Crystal  Symmetry  System  Theory  Remark  Result
Ga dangling bond (backed by three As) with Si in place of the Ga near the interface of Al2O3 on In0.5Ga0.5As(110)  -  0.8 Å into In$_{0.5}$Ga$_{0.5}$As from interface 2, the lower-side (110) In$_{0.5}$Ga$_{0.5}$As–Al$_{2}$O$_{3}$ interface  DFT-HSE06  one site in one model; this method missed its lab check  Fermi contact coupling of 29Si at the atom carrying the most spin, charge state +1 -420.6 MHz
third transition state in the aqueous cleavage of the Si-H bond of Si(SiH3)(NH2)(OH)-H (a cluster model of silicon with nitrogen) by F⁻  -  3 further explicit waters, etchant at 1 mol/L, associative path; at this point: Si-O forms  B3LYP-D4/C-PCM  -  silicon–hydrogen separation along the bond to the leaving group 1.481 angstrom; magnitude of the imaginary vibrational frequency 130 cm^-1; bond-forming Si–O distance 2.522 angstrom; angle θ between the incipient bond and the bond to the leaving group (LG) 73 °
pair of neutral Mn and Rh atoms in vacuum  -  lowest potential curve found, separated-atom asymptote set to zero  scalar-relativistic MP2  not checked against measurements; far from CCSD(T), as second order isn't enough  V(r = 1.3 Å) 18.39 eV; V(r = 1.4 Å) 8.649 eV
dissociative ionization of gas-phase SiHClBrI by electron impact to give SiHClI⁺ + Br + 2e⁻  -  -  PBE0-D3(BJ)//ωB97X-D3(BJ)  not checked against measurements  0 K thermochemical threshold energy 11.44 eV
CTi  Fm-3m, No. 225  random distribution of Cl on the C sublattice, 12% of C sites, equivalent to 5.8 per 100 total lattice sites, no thermal vibrations, isotropic average  r²SCAN + Kubo-Greenwood on PBEsol geometries  not checked against measurements  ρ$_{0}$ 99.8 uOhm cm; ρ$_{res}$/c (c = defect concentration) 17 μΩ cm per % of sites
gaseous Al(EtCp)Me  -  name: (ethylcyclopentadienyl)(methyl)aluminium  ωB97X-D3(BJ)  -  shortest centre–ligand Al–C bond distance 1.996 angstrom; center-to-ligand d$_{max}$(Al–C) 2.396 angstrom; C-Al-EtCp angle 130 degrees
pair of neutral Ca and Ag atoms in vacuum  -  lowest-energy electronic solution found, head-on encounter, energy as E$_{CM}$  scalar-relativistic Hartree-Fock  not checked against measurements  minimum internuclear distance at a collision energy of 1000 eV 0.593 angstrom; minimum internuclear distance at a collision energy of 3000 eV 0.4036 angstrom
oxygen vacancy (V_O) in amorphous indium zinc oxide with In:Zn = 1:1  -  162-atom model no. 2  DD-PBE0  a learned potential made the glass; not checked against measurements  thermodynamic (+2/0) level measured downwards from the conduction band minimum, with the site optimized separately for each charge state 0.06 eV
aqueous cleavage of the Si-F bond of Si(OSiH3)2(OH)-F (a cluster model of fluorinated SiO2) by acid hydrolysis with H3O⁺  -  microsolvated by 3 extra waters, 1 mol/L etchant, associative route  ωB97M-V/C-PCM//B3LYP-D4  this method missed its lab check; probably too high, as the hydronium must stay beside the bond  maximum Gibbs energy rise from the reactants or any minimum to a later transition state at 25 °C 95.3 kJ mol⁻¹; log10 of the per-bond transition state theory rate in s⁻¹ at 25 °C in 1 M etchant -3.9
a-InGaZnO (In:Ga:Zn = 5:1:3)  -  O atom (bonded to 4 In; 3.82 Å from the defect) at interstitial H (charge -1; as a hydroxyl; nearest metals Zn at 2.3 Å, Zn at 2.6 Å, Zn at 2.6 Å, In at 2.7 Å and Ga at 3.0 Å)  DFT-r2SCAN  such values missed their lab check; a learned potential made the glass; it may ionize in a larger cell; metals trap two of the electrons, and in HSE06 such forms are almost never as stable as charge +1  oxygen-17 quadrupolar coupling C_Q -2.15 MHz; quadrupolar asymmetry 0.76
WCl$_{5}$(NH$_{2}$)(g) dissociating to WCl$_{5}$(g) and NH$_{2}$(g)  -  -  ωB97M-V//ωB97X-D3(BJ)  not checked against measurements  bond cleavage energy at 0 K 2.10 eV
titanium-doped HfO$_{2}$, orthorhombic, space group Pbcn (No. 60), 6.25% cation-site doping  -  ε$_{xx}$ = ε$_{yy}$ = +1% referred to the polar phase's (111) plane, this phase's own lowest-energy orientation, one SQS realization, Hf$_{30}$Ti$_{2}$O$_{64}$  r²SCAN+rVV10  -  ECN of Ti 5.4; average first-shell bond length of Ti 1.951 angstrom; ECN of Hf 5.9; average first-shell bond length of Hf 2.087 angstrom; ECN of O 2.9; average first-shell bond length of O 2.078 angstrom
L12 TaIr3  Pm-3m  r2SCAN structure  DFT-r2SCAN  -  resistivity–mean free path product, constant-λ approximation 13.8 ×10⁻¹⁶ Ω m²
Si$_{0.5}$Ge$_{0.5}$(100)(2×1) with one H per dimer atom  -  etch step H(g) → H (on its neighbour Si), with the surface's Si-Si parted (the first reaction of H• near the Ge-Si dimer bond of (*Ge)2(*SiH)GeH), 1.22 nm² supercell  r²SCAN+rVV10  this method missed its lab check on barriers; another bond may react more easily; no saddle was found; one random arrangement of the alloy; semilocal DFT tends to lower or remove radicals' barriers  E$_{a}$ from the initial state of the path 0.00 eV
amorphous InGaZnO$_{4}$ (a-InGaZnO$_{4}$)  -  H atom (neighbours In at 1.90 Å (which has 5 O), Zn at 2.12 Å (4 O), Ga at 2.14 Å (4 O); nearest O at 2.50 and 2.52 Å) at interstitial H (charge -1; as H on metal; nearest metals In at 1.9 Å, Zn at 2.1 Å, Ga at 2.1 Å, Zn at 2.3 Å and In at 3.1 Å)  HSE06 on r²SCAN geometries  such values missed their lab check, which had only other elements; a learned potential made the glass; usually not the lowest form at this charge  NQCC C_Q for ²H 0.036 MHz; quadrupolar asymmetry 0.31
B replacing Si at the coincidence heterointerface of the tetragonal polymorph of MoSi$_{2}$, (110) face, and the Ta-terminated (0001) face of WC-prototype TaN  -  minimum-energy site, areal solute density 1/0.71 nm⁻², commensurate 4:9 surface cells, θ = 0.1°, ε(TaN) = 2.8%, 2.5%  DFT-r2SCAN  an idealized interface, with no sites tried inside the TaN  solute-to-nearest-Si distance for the B solute 2.31 angstrom; solute-to-nearest-Mo distance for the B solute 2.32 angstrom; solute-to-nearest-Ta distance for the B solute 2.37 angstrom; B solute charge from Bader analysis -0.84 e; V$_{Vor}$(B solute) 11.7 Å^3
SiCl$_{3}$F on Si-terminated C54-TiSi$_{2}$(111)  -  -  RPBE//rev-vdW-DF2  the same calculation in rev-vdW-DF2 missed its lab check  ΔE$_{ads}$ (negative for stable adsorption) 0.20 eV; E$_{form}$ using HF, SiH$_{4}$, HCl and H$_{2}$ gases as references -3.01 eV
the aqueous cleavage of the Si-O bond of Si(OH)F2-OSiH3 (a cluster model of SiO2) by OH⁻ with N(CH3)4⁺  -  3 further explicit waters, etchant at 1 mol/L, its parts already together, associative path  ωB97M-V/SMD//B3LYP-D4  this method missed its lab check  Gibbs energy change ΔG for forming the prereaction complex from the separated reactants at 25 °C -44.4 kJ mol⁻¹; free energy of activation from the separated reactants to the first transition state at 25 °C (Si–O bond formation with 2 hydrogen transfers) 10.7 kJ mol⁻¹; ΔG(INT) vs. separated reactants (adduct, 25 °C) -62.4 kJ mol⁻¹; Gibbs free energy change ΔG on going from the separated reactants to the second TS (Si–O scission) at 25 °C -3.2 kJ mol⁻¹; Gibbs free energy of the product complex relative to the separated reactants at 25 °C -38.6 kJ mol⁻¹
amorphous In-Ga-O with In:Ga = 1:5  -  In atom (neighbours O at 2.08, 2.10, 2.27 and 2.46 Å; H at 2.19 Å; nearest metal Ga at 2.67 Å; 1.89 Å from the defect) at an O vacancy holding one H (charge 0; as H on metal; the missing O was bonded to 1 In and 2 Ga; nearest metals In at 1.9 Å, Ga at 2.0 Å, Ga at 2.3 Å, Ga at 3.2 Å and Ga at 3.6 Å)  HSE06 on r²SCAN geometries  not checked against measurements; a learned potential made the glass; this method's Ga and In couplings were 30 to 70% too small in two measured radicals; the isotropic part lacks core polarization; this form is never the stable one in HSE06  isotropic part of the ¹¹⁵In hyperfine tensor 2628 MHz; ¹¹⁵In hyperfine interaction along the principal axis of weakest coupling 2547 MHz; ¹¹⁵In hyperfine coupling tensor principal component (intermediate in magnitude) 2550 MHz; principal value of A(¹¹⁵In) with the largest magnitude 2786 MHz
aqueous Zr(OH)$_{3}$-OZr(OH)$_{3}$ + H$_{3}$PO$_{4}$ reaction (Zr–O cleavage, ZrO$_{2}$ cluster model)  -  3 additional explicit water molecules, 1 M etchant, pathway in which the metal first binds the incoming group  LC-ωPBE-D3(BJ)/SMD//B3LYP-D4  this method missed its lab check; no saddle was found, so a constrained structure stands in for it; includes the metal's uptake of water; the metal may hold too few waters; forms with a further bridge, which can be much lower, were left out  Gibbs free energy of the fourth transition state (Zr-O bond cleavage) relative to the separated reactants at 25 °C -73.8 kJ mol⁻¹
4-atom Pt nanocluster on adsorbate-free beta-Si$_{3}$N$_{4}$(0001)  -  minimum-energy configuration found, non-reacted with the surface  HSE06+D3(BJ)//r²SCAN+rVV10  the same calculation in r2SCAN+rVV10 missed its lab check; the surface is metastable, as it has a lower form  energy gain per atom on clustering of isolated adatoms (positive if clustering is favorable) 0.11 eV; mean adsorption energy per atom relative to free atoms (positive = exothermic) 5.39 eV; fragmentation energy into adsorbed clusters of 2 and 2 atoms -0.39 eV
reaction SiHN(C(CH3)(NCH3))(CH3)* → SiN(C(CH3)(NCH3))(CH3)* + H* on Sc/Si-terminated ScSi(010) (axes c < a < b)  -  -  harmonic transition-state theory on r²SCAN+rVV10//rev-vdW-DF2  the same calculation in rev-vdW-DF2 missed its lab check on barriers; the program warned about an electronic state  log10(k$_{f}$/s⁻¹) at 200 °C 9.1; log10(k$_{f}$/s⁻¹) at 300 °C 9.9; log10(k$_{f}$/s⁻¹) at 400 °C 10.4; log10 of the reverse rate constant in s⁻¹ at 300 °C, per site at unit coverages 7.5
Hf$_{0.5}$Zr$_{0.5}$O$_{2}$, polar orthorhombic Pca21 structure, O sublattice 1.56% vacant with no charge compensation  -  0 GPa, Hf$_{16}$Zr$_{16}$O$_{63}$ quasirandom supercell, single configuration, single domain, 1-axis on the long axis, 3-axis on the polarization vector as defined from cubic fluorite  r²SCAN+rVV10  not checked against measurements  piezoelectric tensor component d$_{33}$ -3.1 pm/V; piezoelectric tensor component d$_{31}$ -2.0 pm/V; piezoelectric tensor component d$_{32}$ -2.3 pm/V; piezoelectric tensor component d$_{15}$ -2.3 pm/V; piezoelectric tensor component d$_{24}$ 7.3 pm/V; effective thin-film piezoelectric constant d33,f, clamped in plane, along c -4.55 pm/V
OH-terminated amorphous TiO$_{2}$ (4.1 OH nm⁻²)  -  reaction OH* + EtOH → OEt* + H2O (EtOH = ethanol), at a gas pressure of 10 Pa, in a 1.46 nm² simulation cell  transition-state theory on rev-vdW-DF2//r²SCAN+rVV10  not checked against measurements; one patch of a glass that a learned potential made  E$_{a}$ for desorption of the gaseous product (Arrhenius, 250 °C) 0.52 eV; log10 of the rate coefficient for desorption of the gaseous product in s⁻¹ at 250 °C 11.0
OH-terminated amorphous SiO$_{2}$ (4.1 OH nm⁻²)  -  reaction O-[C3H9Si]* + Hf(MeCp)2Me2 → O-Hf(MeCp)2Me* + [C3H9Si]Me (Hf(MeCp)2Me2 = dimethylbis(methylcyclopentadienyl)hafnium) at a full inhibitor layer of (dimethylamino)trimethylsilane (bound by SiMe3(NMe2) + H* → SiC3H9* + C2H7N; 2.8 per nm²), at a gas pressure of 10 Pa, in a 1.45 nm² simulation cell  transition-state theory on optB88-vdW//r²SCAN+rVV10  not checked against measurements; a higher saddle may lie on the way; one patch of a glass that a learned potential made; the slab has a lower form; with estimated vibrations  base-10 logarithm of the per-site net rate in s⁻¹ at 150 °C, assuming no competing reactions -29.7; base-10 logarithm of the per-site net rate in s⁻¹ at 250 °C, assuming no competing reactions -24.4; base-10 logarithm of the per-site net rate in s⁻¹ at 350 °C, assuming no competing reactions -20.9
an O vacancy with added S near the interface of amorphous Al2O3 on amorphous InGaZnO4  -  5.1 Å into the amorphous Al2O3 from interface 1  DFT-HSE06  one site in one model; includes a wider rearrangement of the stack; this method missed its lab check  +4/+2 trap level above the valence band edge of amorphous InGaZnO$_{4}$ 1.58 eV
the gas-phase dissociative ionization e⁻ + Si(SH)4 → Si(SH)3 + SH⁺ + 2 e⁻  -  -  r²SCAN-D4//ωB97X-D3(BJ)  not checked against measurements  0 K thermochemical threshold energy 13.87 eV
bare Cu$_{2}$O(111) surface  -  ordered monolayer of the carboxylic acid C13H10O2 (R-COOH → RCOO* + H*, R = biphenyl-4-yl, H* on a surface anion), 3-molecule cell, 4.84 molecules/nm²  rev-vdW-DF2  this kind of calculation missed its lab check; such tilts were far too large; a non-stoichiometric surface may be more stable; not every molecule is bonded to the surface; protons moved, so the layer isn't quite the equation's product; includes a rearrangement of the surface  average chain tilt angle with respect to the surface normal 15.3 °
polar orthorhombic (Pca21) HfO2 with V on 6.25% of the cation sites and N on 3.12% of the anion sites  -  stress-free, one quasi-random Hf30V2O62N2 cell, single domain, axis 1 the long one and 3 along the polarization as counted from fluorite  r²SCAN+rVV10  not checked against measurements  C$_{44}$ 90 GPa; C$_{55}$ 81 GPa; C$_{66}$ 127 GPa
CoH(PF$_{2}$)(ads) → Co(PF$_{2}$)(ads) + H(ads) on CoAl(110) with mixed Al/Co termination  -  -  harmonic transition-state theory on rev-vdW-DF2  this method missed its lab check on barriers  log10(k$_{f}$/s⁻¹) at 200 °C 11.9; log10(k$_{f}$/s⁻¹) at 300 °C 12.1; log10(k$_{f}$/s⁻¹) at 400 °C 12.2; log10 of the reverse rate constant in s⁻¹ at 300 °C, per site at unit coverages 11.5
amorphous Si$_{52}$N$_{56}$H$_{16}$ (a model of Si-rich SiN:H at 13 at.% H concentration)  -  reaction Si-N + H2O → Si-OH + H-N of one molecule with one Si-N bond, at one 1.75 Å bond picked for a low transition state, with the attacked Si bonded to 3 N and 1 Si, and the leaving N to 1 H and 2 Si at angles of 109° and 123° to the bond  PBE0-D3(BJ) on r²SCAN+rVV10 geometries  the glass is a bond-switching model; the attacked bond doesn't fully break  calculated transition-state band gap at Γ 3.99 eV; calculated zone-centre energy gap of the cell at the product geometry 3.97 eV
transition state of the gas-phase reaction MoOCl4 + HOSiH2OSiH2OH → Mo(OSiH2OSiH2OH)(OH)Cl4  -  singlet path; second reactant: a molecular model of a pair of neighbouring silanols; surface modeled: silica  ωB97X-V  -  magnitude of the imaginary vibrational frequency 1159 cm^-1; Hirshfeld fragment charge (first reactant) 0.10 e